{"formula": "Ba2AlNbO6", "sg": "P4/mmm", "case": "neutral O vacancy (next to 2 Nb), 30-atom cell", "xc": "DFT (PBE)", "mean outward shift of the defect site's first shell of neighbours [Å]": 0.081, "largest shift of a host atom [Å]": 0.082}
{"formula": "ordered Si0.5Ge0.5", "sg": "P3m1, trigonal", "case": "neutral germanium-on-silicon antisite defect (Ge_Si) (next to 1 Ge and 3 Si), 24-atom cell", "xc": "DFT (PBE)", "mean outward shift of the defect site's first shell of neighbours [Å]": 0.039, "largest shift of a host atom [Å]": 0.047}
{"formula": "CdSiN2", "sg": "R3m, rhombohedral", "case": "neutral nitrogen-site vacancy (V_N) (4-fold site), 28-atom cell", "xc": "DFT (PBE)", "mean outward shift of the defect site's first shell of neighbours [Å]": 0.015, "largest shift of a host atom [Å]": 0.273}
{"formula": "titanium platinum silicide TiPt3Si4", "sg": "Pm, monoclinic", "case": "neutral platinum-site vacancy (V_Pt) (site 1 of 3), 32-atom cell", "xc": "DFT (r2SCAN)", "mean outward shift of the defect site's first shell of neighbours [Å]": -0.085, "largest shift of a host atom [Å]": 0.252}
{"formula": "cadmium gallium tin oxide CdGa2SnO6", "sg": "P-3m1, trigonal", "case": "neutral tin-on-gallium antisite defect (Sn_Ga), 30-atom cell", "xc": "DFT (PBEsol)", "mean outward shift of the defect site's first shell of neighbours [Å]": 0.119, "largest shift of a host atom [Å]": 0.197}
{"formula": "ThTe2I2", "sg": "C2/m, monoclinic", "case": "neutral thorium-site vacancy (V_Th), 30-atom cell", "xc": "r2SCAN+D3(BJ)", "mean outward shift of the defect site's first shell of neighbours [Å]": -0.205, "largest shift of a host atom [Å]": 1.722}
{"formula": "SrGe2", "sg": "P-3m1", "case": "neutral Sr vacancy, 27-atom cell", "xc": "DFT (PBEsol)", "mean outward shift of the defect site's first shell of neighbours [Å]": -0.022, "largest shift of a host atom [Å]": 0.056}
{"formula": "Ag3Cu2In", "sg": "P-6m2", "case": "neutral Cu-on-Ag antisite (next to 12 Ag), 24-atom cell", "xc": "DFT (PBE)", "mean outward shift of the defect site's first shell of neighbours [Å]": -0.034, "largest shift of a host atom [Å]": 0.088}
{"formula": "gamma-Ge3N4", "sg": "Fd-3m", "case": "neutral N vacancy, 28-atom cell", "xc": "DFT (PBEsol)", "mean outward shift of the defect site's first shell of neighbours [Å]": 0.001, "largest shift of a host atom [Å]": 0.144}
{"formula": "intermetallic SrPt2", "sg": "Fd-3m, cubic", "case": "neutral strontium-site vacancy (V_Sr), 24-atom cell", "xc": "DFT (r2SCAN)", "mean outward shift of the defect site's first shell of neighbours [Å]": -0.044, "largest shift of a host atom [Å]": 0.340}
{"formula": "intermetallic Li2Pd4ZnSn", "sg": "R-3m, rhombohedral", "case": "neutral tin-on-zinc antisite defect (Sn_Zn), 32-atom cell", "xc": "DFT (PBEsol)", "mean outward shift of the defect site's first shell of neighbours [Å]": 0.060, "largest shift of a host atom [Å]": 0.076}
{"formula": "ordered Ta0.25Nb0.75N", "sg": "P-6m2, hexagonal", "case": "neutral niobium-site vacancy (V_Nb) (site 2 of 2), 32-atom cell", "xc": "DFT (PBEsol)", "mean outward shift of the defect site's first shell of neighbours [Å]": 0.082, "largest shift of a host atom [Å]": 0.142}
{"formula": "ordered SnS0.5Se1.5", "sg": "P3m1, trigonal", "case": "neutral selenium-site vacancy (V_Se) (site 2 of 3), 24-atom cell", "xc": "PBE+D3(BJ)", "mean outward shift of the defect site's first shell of neighbours [Å]": 0.020, "largest shift of a host atom [Å]": 0.597}
{"formula": "ordered Sn0.5Si0.5HfO4", "sg": "Imm2, orthorhombic", "case": "neutral hafnium-site vacancy (V_Hf) (site 2 of 2), 24-atom cell", "xc": "DFT (PBEsol)", "mean outward shift of the defect site's first shell of neighbours [Å]": 0.092, "largest shift of a host atom [Å]": 0.185}
{"formula": "rutile MgF2", "sg": "P42/mnm", "case": "neutral F vacancy, 24-atom cell", "xc": "DFT (PBE)", "mean outward shift of the defect site's first shell of neighbours [Å]": 0.008, "largest shift of a host atom [Å]": 0.022}
{"formula": "ThSiS", "sg": "I4/mmm", "case": "neutral Si vacancy, 30-atom cell", "xc": "DFT (r2SCAN)", "mean outward shift of the defect site's first shell of neighbours [Å]": 0.064, "largest shift of a host atom [Å]": 0.162}
{"formula": "rock-salt CsF", "sg": "Fm-3m", "case": "neutral Cs vacancy, 32-atom cell", "xc": "DFT (r2SCAN)", "mean outward shift of the defect site's first shell of neighbours [Å]": 0.176, "largest shift of a host atom [Å]": 0.178}
{"formula": "Ge2STe", "sg": "Cm", "case": "neutral Ge vacancy (site 1 of 2), 36-atom cell", "xc": "DFT-LDA", "mean outward shift of the defect site's first shell of neighbours [Å]": 0.098, "largest shift of a host atom [Å]": 0.351}
{"formula": "zinc indium sulfide ZnIn2S4", "sg": "I4_1/amd, tetragonal", "case": "neutral zinc-on-indium antisite defect (Zn_In), 28-atom cell", "xc": "DFT (PBEsol)", "mean outward shift of the defect site's first shell of neighbours [Å]": -0.086, "largest shift of a host atom [Å]": 0.104}
{"formula": "HfTi2N2O", "sg": "I4mm, tetragonal", "case": "neutral titanium-site vacancy (V_Ti) (next to 5 N and 1 O), 30-atom cell", "xc": "DFT-LDA", "mean outward shift of the defect site's first shell of neighbours [Å]": 0.061, "largest shift of a host atom [Å]": 0.143}
{"formula": "Sb2SSeTe", "sg": "R3m", "case": "neutral Sb-on-S antisite, 35-atom cell", "xc": "PBE+D3(BJ)", "mean outward shift of the defect site's first shell of neighbours [Å]": 0.025, "largest shift of a host atom [Å]": 0.117}
{"formula": "pyrite PdSe2", "case": "neutral palladium-on-selenium antisite defect (Pd_Se), 24-atom cell", "xc": "DFT (PBEsol)", "mean outward shift of the defect site's first shell of neighbours [Å]": 0.033, "largest shift of a host atom [Å]": 0.229}
{"formula": "ordered PtSSe0.5Te0.5", "sg": "P3m1, trigonal", "case": "neutral sulfur-on-platinum antisite defect (S_Pt) (next to 3 S and 3 Se), 24-atom cell", "xc": "rev-vdW-DF2", "mean outward shift of the defect site's first shell of neighbours [Å]": 0.131, "largest shift of a host atom [Å]": 0.176}
{"formula": "ordered Ge0.8125Si0.1875", "sg": "Cm, monoclinic", "case": "neutral silicon-site vacancy (V_Si) (site 3 of 3), 32-atom cell", "xc": "DFT (PBE)", "mean outward shift of the defect site's first shell of neighbours [Å]": -0.242, "largest shift of a host atom [Å]": 0.495}
{"formula": "tantalum niobium molybdenum silicide TaNbMoSi6", "sg": "P2, monoclinic", "case": "neutral niobium-on-silicon antisite defect (Nb_Si) (next to 1 Mo, 3 Nb, 9 Si and 1 Ta), 36-atom cell", "xc": "DFT (PBE)", "mean outward shift of the defect site's first shell of neighbours [Å]": 0.018, "largest shift of a host atom [Å]": 0.134}
{"formula": "titanium niobium molybdenum silicide TiNbMoSi6", "sg": "P2, monoclinic", "case": "neutral molybdenum-on-titanium antisite defect (Mo_Ti), 36-atom cell", "xc": "DFT (PBEsol)", "mean outward shift of the defect site's first shell of neighbours [Å]": 0.001, "largest shift of a host atom [Å]": 0.031}
{"formula": "α-Na2MoO4", "case": "neutral oxygen-site vacancy (V_O), 28-atom cell", "xc": "DFT (r2SCAN)", "mean outward shift of the defect site's first shell of neighbours [Å]": 0.335, "largest shift of a host atom [Å]": 0.336}
{"formula": "ordered Mg0.8Zn0.2O", "sg": "C2/m, monoclinic", "case": "neutral zinc-on-magnesium antisite defect (Zn_Mg) (site 2 of 2), 30-atom cell", "xc": "DFT (r2SCAN)", "mean outward shift of the defect site's first shell of neighbours [Å]": 0.028, "largest shift of a host atom [Å]": 0.033}
{"formula": "fluorite-type PtAl2", "sg": "Fm-3m", "case": "neutral Pt vacancy, 24-atom cell", "xc": "DFT (PBEsol)", "mean outward shift of the defect site's first shell of neighbours [Å]": 0.022, "largest shift of a host atom [Å]": 0.022}
{"formula": "indium aluminum arsenide InAl5As6", "sg": "P1, triclinic", "case": "neutral arsenic-site vacancy (V_As) (site 6 of 6), 24-atom cell", "xc": "DFT (r2SCAN)", "mean outward shift of the defect site's first shell of neighbours [Å]": -0.114, "largest shift of a host atom [Å]": 0.689}
{"formula": "inverse Heusler Mn2RuSi", "sg": "F-43m", "case": "neutral Mn vacancy (next to 4 Mn and 4 Si), 32-atom cell", "xc": "DFT (PBEsol)", "remark": "doubtful", "mean outward shift of the defect site's first shell of neighbours [Å]": -0.066, "largest shift of a host atom [Å]": 0.068}
{"formula": "ordered MoS0.5Se1.5", "sg": "P3m1, trigonal", "case": "neutral sulfur-site vacancy (V_S), 24-atom cell", "xc": "PBE+D3(BJ)", "mean outward shift of the defect site's first shell of neighbours [Å]": -0.022, "largest shift of a host atom [Å]": 0.042}